| crystal | space group | system | theory | result |
|---|---|---|---|---|
| Zr2Mo2CN3 | #44 | +1% uniaxial strain along [010] | DFT-r2SCAN | longest distance from C to its first shell of neighbours 2.353 Å; mean transverse strain -0.263 % |
| C5H4N2O2 | P21/m | at 4 GPa | r2SCAN+D3(BJ) | longest distance from C to its first shell of neighbours 1.492 Å; change in volume -14.15 % |
| CSe2 | #64 | at 4.5 GPa | r2SCAN+rVV10 | longest distance from C to its first shell of neighbours 1.691 Å; change in volume -22.63 % |
| C6N4 | #14 | -0.8% biaxial strain in the (010) plane | r2SCAN+D3(BJ) | longest distance from C to its first shell of neighbours 1.417 Å; strain normal to the (010) plane 0.763 % |